DFT results

Formula  Symmetry  System  Functional  Remark  Work function [eV]
Ni4Zn  -  (110) film, about 12 Å thick ({210} on the underlying cubic axes), with Pt for the outermost Ni  hybrid DFT (HSE06)  doubtful  4.7
MnNi2Ga3(110) slab  P4/mmm, tetragonal  7.7 Å film  DFT (r2SCAN)  -  4.7
RhPt3In  -  (001) film, about 8 Å thick ({110} on the underlying tetragonal axes)  rev-vdW-DF2  -  5.3
ZrIrSi  -  (100) surface slab, about 13 Å thick  DFT (r2SCAN)  -  4.8
Ta2S  -  2D sheet  DFT (r2SCAN)  -  3.9
Nb2WS4Se2  -  2D sheet  DFT (LDA)  doubtful  6.2
Ni2AgIn2  -  (11-20) surface slab, about 9 Å thick, with Pd for the outermost Ag  DFT (r2SCAN)  -  4.5
BaAgCuSb2(100) slab  P4/nmm, tetragonal  9.4 Å film  DFT (r2SCAN)  -  3.9
Ir7Rh3  C2/m  (110) surface, 11.0 Å film  DFT-PBEsol  -  5.4
Cu8Sb(110) slab  I4/mmm, tetragonal  11.0 Å film  r2SCAN+SOC  -  4.6
BaIrRhSi2(100) slab  I-4m2, tetragonal  8.2 Å film  DFT-PBEsol  -  3.8
Nb5Ni  -  (010) surface slab, about 13 Å thick ({110} on the underlying cubic axes), with Ta for the outermost Nb  HISS+SOC  -  4.7
PdPtSb2(10-10) slab  P-3m1, trigonal  3.6 Å film  DFT-PBEsol  -  5.1
YRuSb2(101) slab  P4/nmm, tetragonal  11.8 Å film  HSE12s  -  4.5
YTaGe  P4/nmm  (100) surface, 10.0 Å film  hybrid DFT (HSE06)  -  3.8
Cr2PdTe6  -  neutral Cr vacancy in a sheet, 36-atom cell  hybrid DFT (HSE06)  -  5.3
YSI  -  Cl replacing S in a sheet, 1 in 12  DFT-PBEsol  doubtful  4.0
Au2GeBi2  P-1  (010) surface, 12.0 Å film  DFT (LDA)  -  4.2
Ba2AgIn2(010) slab  C2/m, monoclinic  10.4 Å film  HISS  -  2.9
TiNbSi4(001) slab  C2/m, monoclinic  14.3 Å film  DFT-PBEsol  -  4.5
Hf5PtZn4  P4/mmm  (101) surface, 6.5 Å film  DFT (LDA)  -  4.4
SrCuMnGe2(100) slab  I-4m2, tetragonal  4.2 Å film  DFT (r2SCAN)  -  3.1
ZrTiC2(11-20) slab  R-3m, rhombohedral  9.5 Å film  DFT (r2SCAN)  -  3.4
TiMnIrZn(110) slab  F-43m, cubic  6.3 Å film  DFT-PBEsol  doubtful  4.7
In2Te(010) slab  Cmcm, orthorhombic  12.9 Å film  DFT-PBEsol  -  4.4
Ti4Nb3Pt2  -  (10-10) film, about 8 Å thick (on the ordered crystal's own axes), with Au for the outermost Pt  HSE12s  doubtful: this k-mesh is coarse for a metal  3.9
Nb4CrN5(100) slab  I4/m, tetragonal  10.3 Å film  hybrid DFT (HSE06)  -  3.0
La8Zn(110) slab  I4/mmm, tetragonal  7.5 Å film  r2SCAN+SOC  -  2.9
Mg5Au3(101) slab  I4/mcm, tetragonal  11.9 Å film  DFT (r2SCAN)  -  3.8
CrB-type YGe(110) slab  Cmcm, orthorhombic  3.9 Å film  optB88-vdW  -  3.0
L12 TiAl3  Pm-3m  (111) surface, 4.6 Å film  DFT (r2SCAN)  -  4.4
NiS2  Pnnm  (100) surface, 13.6 Å film  DFT-PBEsol  -  5.2